ZrRhAs (P4/nmm)
functional: PET-OMat-S (machine-learned potential)
softest optical mode frequency at q = 0 (negative if unstable): 34.11 cm-1

Au₇Si (Fm3̄m)
functional: GGA-PBEsol
atomic volume: 17.1 Å3/atom

chalcopyrite CdSnAs₂ (I4̄2d), (001) in-plane biaxial strain of +3%
functional: sX-LDA
atomic volume: 28.0 Å3/atom

Ca5Au4Cd (P4/mmm)
functional: r²SCAN
remark: doubtful
electronic density of states near the Fermi level (within about 0.2 eV): 0.632 states/eV per atom

HfZrV₆Ge₄ (Amm2), (001) in-plane biaxial strain of -1.2%
functional: r²SCAN
longest V bond length in the first coordination shell: 3.263 Å
out-of-plane strain normal to (001): 0.832 %

BaYFeNiO5 (P4mm)
functional: GGA-PBEsol
remark: doubtful
heat of formation: -2.24 eV per atom

Hf₆NO (R3̄)
functional: PET-OMat-S (machine-learned potential)
elastic stiffness constant C44: 88.72 GPa
Poisson's ratio from the Hill-averaged bulk and shear moduli: 0.272
longitudinal wave velocity of the polycrystalline aggregate: 4.326 km/s
transverse acoustic velocity v_T in polycrystalline form: 2.421 km/s
elastic-constant Debye temperature T_D: 309.9 K

CsRbNaAs (P6₃mc)
functional: r²SCAN+D3(BJ)-ATM
m_e*: 0.17 mₑ

C8H28F6N2O4V2 (P-1), at 1 GPa
functional: r²SCAN+D3(BJ)+SOC
maximum site-projected spin moment: 1.031 μ_B
largest single-atom μ_orb (magnitude): 0.012 μ_B

NaAg₃TiTe₄ (P4̄3m)
functional: DFT-LDA
theoretical band gap: 0.99 eV

MgHgS₂ (Cm), (001) in-plane biaxial strain of -1%
functional: r²SCANh
theoretical band gap: 2.06 eV

IrAgCoCu (P3m1)
functional: DFT-LDA
atomic volume: 13.0 Å3/atom

antiferroelectric PbZrO₃, (001) in-plane biaxial strain of +1%
functional: GW (G0W0@r²SCAN)
theoretical band gap: 3.73 eV

CaCoAs₂ (P4/nmm), under 6 GPa pressure
functional: BEEF-vdW
electronic density of states near the Fermi level (within about 0.2 eV): 0.787 states/eV per atom

Ni2Cu3 (P-3m1)
functional: MS1
electronic density of states near the Fermi level (within about 0.2 eV): 0.996 states/eV per atom

montroydite (HgO), uniaxial [100] strain of +0.75%
functional: r²SCAN+D3(BJ)
remark: without LO-TO splitting
highest phonon wavenumber at q = 0 (without LO–TO splitting): 581 cm-1

C4SeS5 (Pc), at 2 GPa
functional: SOGGA11-X
theoretical lowest direct band-gap energy E_dir: 3.175 eV

InAlPSb (P4̄m2)
functional: HSE
remark: doubtful: it includes the strain energy of another functional's geometry
heat of formation: -0.31 eV per atom

C₁₅H₂₆O₃S (P1), under 0.5 GPa pressure
functional: evGW0@r²SCAN
theoretical lowest direct band-gap energy E_dir: 7.440 eV

Ba₂HfTaO₆ (P4/mmm)
functional: MACE-MPA-0 (machine-learned potential)
heat of formation: -3.25 eV per atom

Pt₂Zn (P6₃/mmc)
functional: HLE17
electronic density of states near the Fermi level (within about 0.2 eV): 0.474 states/eV per atom

CoPt₂Ni₃GeSi₅ (Pmm2)
functional: r²SCAN
electronic density of states near the Fermi level (within about 0.4 eV): 0.269 states/eV per atom

Al₄ZrGeS₁₀ (Amm2)
functional: DSH
theoretical band gap: 1.53 eV

Sc4RhCu2Al (R-3m)
functional: PBEsol+DMFT
theoretical band gap: 0.00 eV